Simulation summary

crystal; space group; system; theory; theoretical VBM–CBM gap [eV]; observed
CuZn4Ca; Cmmm; under biaxial strain of +1.5% in the (001) plane; WC; 0.0; -
Pd5CoSi2Ge; Amm2; -3% uniaxial strain along [100], other dimensions held; DFT-LDA; 0.0; -
gamma-HAlO2; Cmc21; -; mBJ; 7.7; -
LiSbS2; P-3m1; -; rSCAN; 1.3; -
ordered MoS0.5Se1.5; Pmn21; under biaxial strain of -0.8% in the (001) plane; hybrid DFT (HSE06); 1.4; -
TaHfSe4; P2/m; under biaxial strain of -2.4% in the (100) plane; LAK; 0.0; -
RuPbO3; Pm-3m; under 5 GPa pressure; hybrid DFT (HSE06); 0.0; -
AlGa4BN6; Cm; -; HSE06@PBE; 3.8; -
6H-SiC; P63mc; +2.4% biaxial strain in the (11-20) plane; GLLB-SC; 3.0; unstrained SiC (α (mainly 6H), P63mc): band gap = 2.86 eV (298 K)
MoWP2Cl2; P-6m2; -; rSCAN; 0.0; -
ordered WS0.75Se1.25; P3m1; under biaxial strain of +3% in the (0001) plane; HSE06@PBE; 0.9; -
RuPd2Ni3Si3; Amm2; -; WC; 0.0; -
AlGaSc2O6; P-6m2; -; DFT (PBE); 3.2; -
AlB3N2Sb2; P3m1; -; MS2; 0.0; -
Hf3ZrS8; P-42m; -; HSE06@PBE; 1.9; -
La2GaScO6; P4/mmm; at 10 GPa; DFT-LDA; 2.8; -
Ga2In2SSe3; P3m1; -; hybrid DFT (HSE06); 1.2; -
ScBP2; P-3m1; -1.5% [0001] uniaxial strain; DFT-LDA; 0.0; -
HfSSe; P3m1; +1.5% [0001] uniaxial strain; PBE+D3(BJ); 0.5; -
PbMgS2; Pmmn; under uniaxial strain of +2% in the [100] direction, other dimensions fixed; HSE06@PBE; 1.8; -
LiTaF3; P63/mmc; -2.4% uniaxial strain along [1-100]; DFT (r2SCAN); 0.0; -
GaBSb2; C2/m; -; DFT (PBE); 0.0; -
SnZn2SiO6; R3; under biaxial strain of +3% in the (0001) plane; DFT (PBE); 1.7; -
In3BiO6; R3; under biaxial strain of +2.4% in the (11-20) plane; PW91; 1.7; -